Simulation summary

Mo5Ti3Y2O24 (P1, triclinic) by r2SCAN+rVV10 → atomic volume 13.0 A^3/atom